First-principles data

| crystal | symmetry | case | method | defect formation energy [eV] |
|---|---|---|---|---|
| Br6 Mn1 Na2 Pb1 | R3, #146 | neutral Br-site vacancy (site 1 of 2), 30-atom cell, from the pure elements | PET-OMat-S (machine-learned potential) | 2.69 |